Calculations on a surface Si atom (bonded to 3 Si, and to C of the adsorbate; 2.0 Å below the adsorbate-free surface's top heavy atom) beside reacted AlMe3 (split into C2H6AlCl (with Cl from the slab, with no bond to the surface) and CH3 (on Si)) on Si(111) slab with every first-layer Si singly terminated by Cl (coverage 0.87 per nm²) with r2SCAN+rVV10 (remark: other products may be lower) yield a r(Si-Si) of 2.35 Å and a Si–C bond length to the adsorbate of 1.89 Å.

Calculations on a surface Si atom (bonded to Si and 2 Ti, and to F and Mo of the adsorbate; 0.6 Å above the adsorbate-free surface's top heavy atom) beside intact adsorbed MoF6 on bare TiSi2 (001) substrate (C54 phase) (coverage 0.64 per nm²) with r2SCAN+rVV10 (remark: the thin slab distorts; the surface is metastable, as it has a lower form; partly dissociated, with a bond stretched by over 18%; at best metastable, as a reacted form is lower; a bond of the surface opens) yield a r(Si-Si) of 2.45 Å, a minimum bond distance r_min(Si–Ti) of 2.54 Å, a longest Si–Ti bond of 2.84 Å, a Si–F bond length to the adsorbate of 1.72 Å and a Si–Mo bond length to the adsorbate of 2.49 Å.

With r2SCAN+rVV10, we obtain for a surface Si atom (bonded to Si and Ge, and to 2 O of the adsorbate; 2.5 Å below the adsorbate-free surface's top heavy atom) beside reacted O3 (split into 3 × O (on Si)) on Si0.5Ge0.5(100), with OH on each dimer's Si and H on its Ge, on alternate sides of the row (coverage 0.82 per nm²) (remark: one random arrangement of the alloy; other products may be lower) a r(Si-Si) of 2.32 Å, a Si–Ge bond length of 2.33 Å, a d_min(Si_surf–O_ads) of 1.61 Å and a distance from Si to its farthest bonded O neighbour in the adsorbate of 1.64 Å.